Simulation summary

formula, functional, "shortest B-Rh distance (adsorbate B, surface Rh) [Å]", "shortest H-Rh distance (adsorbate H, surface Rh) [Å]", longest boron-hydrogen bond length in the adsorbate [Å]
BH3 adsorbed on Rh(211), rev-vdW-DF2, 2.10, 1.81, 1.32